Computed values

Task: estimate the HSE06+D3(BJ) result for AlGaSeS in P3m1.
Answer: theoretical energy band gap 1.86 eV

Task: estimate the PET-OMat-S (machine-learned potential) result for RhTa in P4/nmm.
Answer: elastic stiffness constant C44 81.34 GPa and Poisson's ratio (Hill) 0.373